{"compound": "DyGdC4", "space_group": "Cmmm", "method": "DFT (r2SCAN)", "degree of elongation of the equilibrium particle shape": 1.4, "ECS flatness": 1.01, "surface energy weighted by Wulff facet area fractions [J/m^2]": 0.86, "ΔEf (5 nm particle) [eV per atom]": -0.225, "Wulff shape sphericity Ψ": 0.80}
{"compound": "SrLaNi8B2", "space_group": "P6/mmm", "system": "interstitial Cl", "method": "DFT (r2SCAN)", "Eb of one added Cl atom [eV]": -1.23, "V(host + one Cl atom) − V(host) [Å3]": 22.7, "change in the cell's net magnetic moment due to a single chlorine interstitial [Bohr magnetons]": 0.00}
{"compound": "Rh18Zn10SiB8", "space_group": "P4/mbm", "method": "DFT (r2SCAN)", "atomic volume [Å^3/atom]": 12.0}
{"compound": "Th2PI2", "space_group": "P-3m1", "method": "vdW-DF3-opt2", "atomic volume [Å^3/atom]": 32.2}
{"compound": "Nb15Ba2O32", "space_group": "R-3", "system": "(10-17) facet", "method": "DFT (r2SCAN)", "remark": "perhaps lowered by a distortion", "surface energy σ [J/m^2]": 1.23}
{"compound": "zinc monoxide", "system": "Ag substituting for Zn", "method": "r²SCAN, against HSE06's band edges", "acceptor energy level EA measured from the top of the valence band [eV]": 1.44, "ionization energy of the deepest defect level, measured from the nearer band edge [eV]": 1.09}
{"compound": "Co5TiSc4", "space_group": "P4/mmm", "system": "(110) facet", "method": "DFT (r2SCAN)", "surface energy σ [J/m^2]": 1.94}
{"compound": "Al2Pd2La", "space_group": "P4/nmm", "system": "(100) facet", "method": "DFT (r2SCAN)", "surface energy σ [J/m^2]": 1.26}
{"compound": "Ga2SeS5", "space_group": "P1", "method": "r²SCAN+rVV10", "smallest vertical gap to the next band up among states near the conduction band edge [eV]": 0.70, "m*e along the lightest axis [mₑ]": 0.37, "heaviest principal electron mass [mₑ]": 2.81, "magnitude of the exchange splitting of the conduction band edge [eV]": 0.00, "energy of the next band above the CBM at the same k-point, relative to the CBM [eV]": 0.79, "minimum VB1–VB2 splitting over states near the VBM [eV]": 0.07}
{"compound": "arsenopyrite-type RuSbTe", "method": "r²SCANh", "total magnetic moment per atom [μB/atom]": 0.00}
{"compound": "In3CuSb2Te2", "space_group": "P-4m2", "method": "DFT-PBEsol", "E_form [eV per atom]": -0.14}
{"compound": "MgZn3O4", "space_group": "Pmn21", "system": "(230) surface, slab: large", "method": "the study of adsorption in HSE06+D4 (starting from r²SCAN's structures)", "energy of adsorption of CO from the D4-corrected HSE06 hybrid functional [eV]": -0.51}
{"compound": "In2GeSe", "space_group": "I-42d", "method": "r²SCAN+rVV10", "E_form [eV per atom]": -0.31}
{"compound": "CaPb15Tm8Sb8O48", "space_group": "P1", "method": "r²SCANh", "calculated density [g/cc]": 9.28, "energy above the convex hull of competing phases [meV atom⁻¹]": 26}
{"compound": "ZrHf3C2", "space_group": "R-3m", "method": "DFT (r2SCAN)", "E_form [eV per atom]": -0.74}
{"compound": "Al4HfC4", "space_group": "P-3m1", "system": "Cu at an interstitial site", "method": "DFT (r2SCAN)", "Eb of one added Cu atom [eV]": -1.80, "V(host + one Cu atom) − V(host) [Å3]": 7.8, "change in the cell's net magnetic moment due to a single copper interstitial [Bohr magnetons]": 0.00}
{"compound": "Ti4BN2", "space_group": "Cmcm", "method": "hybrid DFT (HSE06)", "calculated VBM–CBM gap [eV]": 0.00}
{"compound": "MnCo15Ba16O48", "space_group": "P-1", "method": "r²SCAN+U", "remark": "the magnetic order is undecided", "total magnetic moment per atom [μB/atom]": 0.00}
{"compound": "Al2CuAgS4", "space_group": "I-42m", "method": "DFT (r2SCAN)", "shear modulus [GPa]": 28, "Young's modulus [GPa]": 76}
{"compound": "LaAg4In3Se8O32", "space_group": "C2/m", "system": "(20-1) facet", "method": "DFT (r2SCAN)", "E_vac − E_VBM [eV]": 6.03}
{"compound": "YSb3Se6", "space_group": "P21/m", "method": "G0W0@r²SCAN (with r²SCAN's spin-orbit coupling added)", "calculated minimum direct band gap (G0W0+SOC) [eV]": 1.12, "calculated energy of the minimum direct gap above Eg in G₀W₀ with SO coupling [eV]": 0.05}
{"compound": "Rb3(SeH)Se", "space_group": "P21/c", "system": "(010) surface", "method": "r²SCAN+rVV10", "surface energy σ [J/m^2]": 0.23}
{"compound": "Zr9C2N4", "space_group": "P-3c1", "method": "DFT (r2SCAN)", "calculated density [g/cc]": 6.75, "energy above the convex hull of competing phases [meV atom⁻¹]": 103, "E_coh [eV per atom]": 7.00, "Fermi-level density of states [per eV per atom]": 0.72}
{"compound": "SnRb2As2", "space_group": "Ibam", "method": "an optimally tuned hybrid with spin-orbit coupling", "calculated VBM–CBM gap [eV]": 1.90}